monoclinic La2Ni2I (P2/m), NM calculation by r2SCAN => calculated E_g 0.00 eV
rhombohedral Sr2Ir3Ga (R-3m) by r2SCAN => calculated E_g 0.00 eV
trigonal lithium zirconium nitride (P-3m1), start: r²SCAN by GW (G₀W₀@r2SCAN) => calculated E_g 2.92 eV
orthorhombic Mn2NiGe2 (Pmma) by r2SCAN => calculated E_g 0.00 eV